First-principles data

compound & theory & remark & log10 of an upper bound on the rate constant in s⁻¹ (300 °C, in 100 Pa of N2) \\
\hline
gas-phase reaction TiBr3 → TiBr2 + Br & a collision-limit estimate on ωB97M-V//PBE0-D3(BJ) with Lindemann falloff & not checked against measurements; unsure, as CCSD(T) disagrees & -17.4 \\